Calculated properties

DFT (LDA) predicts that a neutral O vacancy (site 4 of 6) in LiH3Se2O6 (Pc) (48-atom cell, from the pure elements) (remark: doubtful: it includes the strain energy of another functional's geometry) has a formation energy of 3.38 eV.

MS0 gives a neutral Ge vacancy in Ti3Ir2Ge3 (P-62m) (24-atom cell, from the pure elements) (remark: doubtful: the cell isn't fully relaxed) a formation energy of 2.51 eV.

DFT (r2SCAN) gives a neutral Ni-on-Co antisite defect in Zr2CoNi3Si4 (P-4m2) (40-atom supercell, referenced to the pure elements) (remark: doubtful) a formation energy of -0.17 eV.

hybrid DFT (HSE06) gives a neutral O interstitial in YScIn2N4 (Cmmm) (32-atom supercell, referenced to the pure elements) (remark: doubtful: it includes the strain energy of another functional's geometry) a formation energy of 0.35 eV.

DFT (r2SCAN) gives a neutral Cu vacancy defect (site 2 of 2) in WPd5Cu4 (P4/mmm) (40-atom supercell, referenced to the pure elements) a formation energy of 1.31 eV.

hybrid DFT (HSE06) gives a neutral In vacancy defect (site 2 of 2) in In2GaSb3 (P2_1) (24-atom supercell, referenced to the pure elements) (remark: doubtful: it includes the strain energy of another functional's geometry) a formation energy of 3.14 eV.

hybrid DFT (HSE06) predicts that a neutral Sc vacancy defect (next to 2 Ag and 6 Al) in Sc4AgAl3 (Pmmm) (32-atom supercell, referenced to the pure elements) (remark: doubtful: it includes the strain energy of another functional's geometry) has a formation energy of 1.41 eV.

r2SCAN+D3(BJ) gives a neutral Se vacancy defect (site 1 of 3) in V2Se3 (C2/m) (30-atom cell, V-rich growth conditions) (remark: doubtful) a formation energy of 1.31 eV.

hybrid DFT (HSE06) predicts that a neutral Sb vacancy defect (site 1 of 2) in Sn4Sb3Te (Cmmm) (32-atom supercell, referenced to the pure elements) (remark: doubtful: it includes the strain energy of another functional's geometry) has a formation energy of 0.81 eV.

SG4 predicts that a neutral Cu-on-Ti antisite defect in TiPtAuCu (I-4m2) (32-atom supercell, referenced to the pure elements) (remark: doubtful: it includes the strain energy of another functional's geometry) has a formation energy of 1.22 eV.

DFT (r2SCAN) gives a neutral Mg-on-Zn antisite defect in MgLa4Zn (P4/mmm) (24-atom supercell, referenced to the pure elements) a formation energy of 0.52 eV.

DFT (LDA) gives a neutral Ne interstitial in Pd2SnSe3 (P-3) (36-atom cell, from the pure elements) (remark: doubtful: it includes the strain energy of another functional's geometry) a formation energy of 1.21 eV.

SCAN+rVV10 predicts that a neutral Zn-on-Te antisite defect (site 5 of 6) in Cd4HgZnTe6 (Cm) (36-atom supercell, referenced to the pure elements) (remark: doubtful: it includes the strain energy of another functional's geometry) has a formation energy of 2.63 eV.

MS2 predicts that a neutral O vacancy (site 4 of 4) in alpha-NbO2 (I41/a) (48-atom cell, Nb-rich) (remark: doubtful: it includes the strain energy of another functional's geometry) has a formation energy of 1.96 eV.

hybrid DFT (HSE06) gives a neutral Pd vacancy defect (site 1 of 4) in Nb2Pd9Bi (P4/mmm) (24-atom supercell, referenced to the pure elements) (remark: doubtful: it includes the strain energy of another functional's geometry) a formation energy of 0.88 eV.

r2SCAN+SOC predicts that a neutral Zn vacancy (9-fold site) in Zr2Zn3 (P4/mbm) (30-atom cell, Zr-rich) (remark: doubtful: it includes the strain energy of another functional's geometry) has a formation energy of 1.32 eV.